First-principles data

## Ru2Al3 [I4/mmm], Pb atom occupying a Ru lattice site, sublattice concentration 1/18
DFT (r2SCAN) results
density of states N(E) averaged over approximately EF ± 0.4 eV: 0.224 states/eV per atom

## Zr6C2N [P-31m]
r2SCAN+SOC results
density of states N(E) averaged over approximately EF ± 0.4 eV: 0.757 states/eV per atom

## ScV3B8 [P6/mmm], neutral B monovacancy (site 2 of 2), 48-atom supercell
vdW-DF3-opt1 results
density of states N(E) averaged over approximately EF ± 0.4 eV: 0.297 states/eV per atom

## HfPtGe [P31m], neutral H interstitial, 27-atom cell
DFT (PBEsol) results
density of states N(E) averaged over approximately EF ± 0.4 eV: 0.347 states/eV per atom

## BaAgSi [P213], Sr atom occupying a Ba lattice site, sublattice concentration 1/8
DFT (r2SCAN) results
density of states N(E) averaged over approximately EF ± 0.4 eV: 0.489 states/eV per atom

## Sc4CSb2 [I4/mmm], neutral Sc monovacancy (14-fold site), 35-atom supercell
SCAN+rVV10 results
density of states N(E) averaged over approximately EF ± 0.4 eV: 0.648 states/eV per atom

## CoNiCu2 [P3m1], Ga atom occupying a Ni lattice site (next to 3 Co, 3 Cu and 6 Ni), 12.5% Ga doping
hybrid DFT (HSE06) results
remark: doubtful: the cell isn't fully relaxed
density of states N(E) averaged over approximately EF ± 0.4 eV: 0.274 states/eV per atom
electron spin polarization in an energy window around EF: -11.92 %
total magnetic moment per cell: 21.18 μ_B
largest single-site spin moment (m_max): 2.171 μ_B

## HfSi2 [C2/c], Sb substituting for Si (next to 4 Hf and 4 Si), 1 in 20
vdW-DF2 results
density of states N(E) averaged over approximately EF ± 0.4 eV: 0.308 states/eV per atom

## Sr3CoIrO6 [R-3c], Rh atom occupying an Ir lattice site, sublattice concentration 1/4
BEEF-vdW results
density of states N(E) averaged over approximately EF ± 0.4 eV: 0.486 states/eV per atom
electron spin polarization in an energy window around EF: -58.13 %
total magnetic moment per cell: 15.98 μ_B
largest single-site spin moment (m_max): 2.643 μ_B

## Ba5Sr4Ca4 [P-1], Mg substituting for Sr, 1 in 8
r2SCAN+SOC results
density of states N(E) averaged over approximately EF ± 0.4 eV: 1.326 states/eV per atom

## rock-salt CdO, Te atom occupying a Cd lattice site, 25% Te doping
LDA+SOC results
density of states N(E) averaged over approximately EF ± 0.4 eV: 0.308 states/eV per atom

## Ba5Ga5Sn [P-6m2], Y substituting for Ba (14-fold site), 1 in 15
hybrid DFT (HSE06) results
density of states N(E) averaged over approximately EF ± 0.4 eV: 0.304 states/eV per atom